DFT results

The etch step (*Ge)GeCl3 + Cl(g) → *Ge• + GeCl4(g) (Cl• breaking the last Ge-Ge back bond; once the site has reacted with 2 Cl2) on Cl-terminated Ge(100)-(2×1), one Cl per dimer atom (lateral cell area of 1.28 nm²) was studied in HSE06-D3(BJ)//r2SCAN+rVV10 with a ωB97M-V cluster correction (remark: r2SCAN+rVV10 missed its lab check on barriers; includes the strain of a crowded layer; semilocal DFT tends to lower or remove radicals' barriers; without the halogen atom's spin-orbit coupling), where its E_TS − E_separated reactants equals 0.27 eV.